orthorhombic perovskite rubidium niobate, kelvin: 425 / dynamics in feram / Tc from effective-Hamiltonian MD in feram 1140 K / feram-simulated electric polarisation P at T = 425 K 76.8 μC/cm2